Simulation summary

* Zn2AgSc in Fm-3m, no. 225, (1 1 0) facet, 13.5 Å thick layer: HSE12s calculated band gap 0.0 eV
* β′-MoO3 in P2_1/c, no. 14, point defect Au(Mo) (6-fold site), 1 out of 8: r2SCAN+rVV10 (remark: doubtful: it includes the strain energy of another functional's geometry) substitution energy 11.5 eV
* SrBi2O4 in C2/m, As substituting for O (site 3 of 4), 1 in 16: r2SCAN+D3(BJ)-ATM net spin moment of the cell 1 μB, largest spin moment on one atom 0.460 μB
* D019 Ir3W, point defect Co(W), 1 out of 6: r²SCAN lattice constant a 5.488 Å, lattice constant c 4.393 Å, mean distance from the doped site to its 12 nearest neighbours 2.731 Å, change in volume per atom -0.808 %
* Ag2Au3 in P4/m, no. 83, (1 1 0) facet, 9.0 Å thick layer: GGA-PBEsol surface energy 1.3 J/m²
* MoWS3Se in P-3m1, no. 164, point defect As(Se), 1 out of 6: r2SCAN+D3(BJ) substitution energy 1.5 eV
* PdMgSr in Pnma, no. 62, (1 0 0) facet, 7.5 Å thick layer: r²SCAN mean distance to the nearest neighbour 2.810 Å, distance between the film's outermost nuclei 6.463 Å, shortest distance between two atoms 2.554 Å
* Ga4CdO7 in C2/c, no. 15, point defect O(i)⁰, 24-atom cell, μ_i = μ_i(pure element): LDA (remark: doubtful: it includes the strain energy of another functional's geometry) defect formation energy 1.3 eV
* Mo3TaSe7Te in P3m1, no. 156, point defect Te(Mo)⁰ (site 2 of 3), cell size N_atoms = 36: rVV10 density of states within about 0.4 eV of the Fermi level 0.356 states/eV per atom
* PdNbTa in P4/nmm, no. 129, (1 0 0) facet, 4.9 Å thick layer: r²SCAN surface energy 2.6 J/m²
* GaPtRh2Sc4 in R-3m, no. 166, point defect Sn(Ga), 1 out of 4: PET-MAD-S 1.6 (machine-learned potential) substitution energy 0.4 eV
* Ti2WC2Si in P3m1, no. 156, point defect Si(W)⁰ (3-fold site), 48-atom cell, μ_i = μ_i(pure element): r2SCAN+D3(BJ)+SOC (remark: doubtful: it includes the strain energy of another functional's geometry) defect formation energy 1.6 eV
* Hg10SSeTe8 in P1, no. 1, point defect Bi(Te) (site 7 of 8), 1 out of 16: r²SCAN (remark: doubtful: the moment doesn't fit the electron count, so bands are partly filled on this k-mesh) net spin moment of the cell 0.556 μB, largest spin moment on one atom 0.123 μB
* WOCl4 in I4, no. 79, substitutional vanadium impurity at the tungsten site, 1 out of 5: rev-vdW-DF2 net spin moment of the cell 0.999 μB, largest spin moment on one atom 0.171 μB
* FeNa2Br4 in Cmmm, no. 65, point defect Cl(Br) (5-fold site), 6.25% Cl substitution: r2SCAN+rVV10 net spin moment of the cell 16 μB, largest spin moment on one atom 3.637 μB
* Pd8AuIn2 in C2/m, (001) surface, 6.0 Å film: r²SCAN mean distance to the nearest neighbour 2.712 Å, distance between the film's outermost nuclei 5.213 Å, shortest distance between two atoms 2.671 Å
* Cu2Ba3Rb2Sb2S10 in C2/m, no. 12, point defect Sb(S)⁰ (next to 1 Cu and 1 S), cell size N_atoms = 38: HSE calculated gap between filled and empty levels 0.813 eV, net spin moment of the cell 1 μB, largest spin moment on one atom 0.234 μB
* Ru6NbTa2Ti3 in I4mm, no. 107, point defect V(Ti)⁰ (site 3 of 3), 24-atom cell, μ_i = μ_i(pure element): r2SCAN+SOC defect formation energy 1.9 eV
* Pt4VSSe9 in P3m1, no. 156, point defect Te(Se) (site 8 of 9), 1 out of 27: r2SCAN+D3(BJ) (remark: doubtful: the cells may differ in a second way, such as a distortion that only some of them made, so their differences needn't come from the stated change) density of states within about 0.4 eV of the Fermi level 0.240 states/eV per atom, spin polarisation near the Fermi level 44.70 %, net spin moment of the cell 4 μB, largest spin moment on one atom 1.612 μB
* Li2O in Fm-3m, no. 225, (3 1 1) facet, 18.0 Å thick layer: r²SCAN calculated smallest direct gap 3.309 eV
* CuFeZr3 in C2/m, no. 12, (1 0 0) facet, 7.8 Å thick layer: HSE03 work function 2.8 eV
* AlInCo2Ir2Hf2 in P-4m2, no. 115: r²SCAN density of states within about 0.4 eV of the Fermi level 0.282 states/eV per atom, spin polarisation near the Fermi level 79.79 %, largest spin moment on one atom 1.325 μB
* half-Heusler PtTiGe in F-43m, no. 216, point defect W(Ti), 1 out of 8: RS-DDH (remark: doubtful: the run may have ended in a false, metastable or unconverged electronic or spin state) calculated widest gap near the Fermi level 1.004 eV, calculated gap between filled and empty levels 0.000 eV, net spin moment of the cell 0.250 μB, largest spin moment on one atom 0.224 μB
* Rh9WSc2 in P4/mmm, no. 123, point defect Mo(W), 1 out of 4: LDA density of states within about 0.4 eV of the Fermi level 0.905 states/eV per atom